Formula  Space group  Theory  Remark  Result  observed
monoclinic F6 N1 O2 P1  C2/m  SevenNet-0+D3(BJ) (machine-learned potential)  -  softest optical mode frequency at q = 0 (negative if unstable) 15.71 cm⁻¹  -
CaTlO6Cl  P312  DFT (LDA)  without LO-TO splitting  highest Γ-point phonon frequency 660 cm⁻¹  -
rhombohedral Li1 Nb1 O6 Se1  R3  DD-RSH-CAM  -  calculated E_g (direct) 4.390 eV  -
monoclinic titanium(IV) nitride  C2/m  r2SCAN0  -  calculated bandgap 2.0 eV  Ti3N4 (phase not stated): optical gap = 0.93 eV
orthorhombic indium(I) sulfide  Cmcm  DFT-HSE06  -  softest optical mode frequency at q = 0 (negative if unstable) -35.91 cm⁻¹  -
orthorhombic Nb1 Si6 W2  Fmmm  r2SCAN+SOC  -  DOS near E_F (about ±0.2 eV) 0.257 states/eV per atom  -
monoclinic C2 Ta1 Ti3  Pm  DFT-PBEsol  -  intrinsic resistivity at 300 K 30 μΩ-cm  -
cubic Ge1 N1 Zn3  Pm-3m  WC  -  DOS near E_F (about ±0.2 eV) 0.423 states/eV per atom  -
cubic As1 B4 N3  P-43m  PBEsol+D3(BJ)  -  calculated bandgap 0.4 eV  -
monoclinic Al1 As1 In3 N3  Pm  DFT-r2SCAN  -  mean atomic volume 18 Å3/atom  -
orthorhombic Fe2 Re2 Sc1 Ti1  Imm2  DFT-r2SCAN  doubtful  calculated density 10.44 g/cc; mean nearest-neighbour distance 2.641 angstrom; a 4.966 angstrom; b-axis length 5.042 angstrom; length of lattice vector c 7.333 angstrom; mean separation ⟨d⟩ between iron and its 6 closest neighbors 2.526 angstrom  -
WO3  P-421m  DFT-HSE06  doubtful: two programs disagree under PBEsol  calculated bandgap 2.6 eV  WO3 (phase not stated): band gap = 2.8 eV (orthorhombic)